1. ZrTiCu (P4/mmm): r²SCAN average DOS within approximately ±0.2 eV of the Fermi level 0.557 states/eV per atom, directionally averaged bare plasma frequency 2.999 eV, ab-plane unscreened plasma frequency 3.331 eV, Drude plasma energy ħω_p along the c axis 2.188 eV, (ρλ)_avg over directions 19.35 10⁻¹⁶ Ω m², basal-plane ρλ 15.54 10⁻¹⁶ Ω m²